DFT (r2SCAN) gives B1 silver monobromide (+1% biaxial strain in the (111) plane) (remark: doubtful) a harmonic mean of the directional hole effective masses of 0.580 m0. As measured, unstrained AgBr (Fm-3m) has a hole mass of 1.1 m_e.